Task: estimate the r2SCAN meta-GGA result for a (110) slab of tetragonal Pt-Pd-Ag compound PtPd5Ag4 in P4/mmm (film 5.9 angstroms in thickness).
Answer: work function 4.8 eV

Task: estimate the rVV10 result for a 2D sheet of orthorhombic InSb3S6 in Cmc21 (layer number N = 1).
Answer: cleavage energy 0.5 J/m²

Q: What does HSE06+D3(BJ) give for trigonal Ga2Al2TeSe3 in P3m1?
A: The calculated widest gap near the Fermi level is 1.433 eV and the calculated gap between filled and empty levels is 1.433 eV.

Task: estimate the r2SCAN meta-GGA result for tetragonal Ba3TaSn2O9 (barium tantalum tin oxide) in P4/mmm.
Answer: lattice constant a 4.151 Å and lattice constant c 12.52 Å

Task: estimate the LAK result for Re substituting for Ni in B2 NiAl in Pm-3m (1 in 16) (remark: doubtful: it includes the strain energy of another functional's geometry).
Answer: substitution energy 1.1 eV

Task: estimate the r2SCAN meta-GGA result for cubic Ta-V-Mn-Co compound TaV3Mn4Co8 in Pm-3m.
Answer: density 8.717 g/cm³, mean distance to the nearest neighbour 2.491 Å, lattice constant a 5.801 Å, mean distance from Ta to its 8 nearest neighbours 2.555 Å and mean distance from V to its 8 nearest neighbours 2.498 Å

Task: estimate the r2SCAN meta-GGA result for a neutral Au-on-Ca antisite in CaAuAl in Pnma (24-atom cell, from the pure elements).
Answer: formation energy 1.5 eV

Q: What does PBEsol+DMFT give for the (110) surface of ScV2 in I4/mmm (4.5 Å film)?
A: The largest lasting moment of a d shell in the paramagnet is 0.543 μB, the largest instantaneous moment of a d shell is 2.058 μB and the mass enhancement of the quasiparticles is 1.460.

Q: What does r2SCAN meta-GGA give for a Va_Sn^0 center in monoclinic Au-In-Ga-Sn compound Au3InGaSn in P21/m (24-atom simulation cell)?
A: The density of states within about 0.4 eV of the Fermi level is 0.326 states/eV per atom.

Task: estimate the N12-SX result for a (001) slab of monoclinic IrPTe in P21/c (film 12.1 angstroms in thickness).
Answer: ionization potential 4.9 eV

Task: estimate the DFT (PBEsol) result for tetragonal Mg2ZnSnSe4 (magnesium zinc tin selenide) in I-42m.
Answer: static dielectric constant 12

Task: estimate the HSE06 hybrid DFT result for a neutral La vacancy in MgLaAu4Zn2 in R-3m (32-atom cell).
Answer: density of states within about 0.4 eV of the Fermi level 0.355 states/eV per atom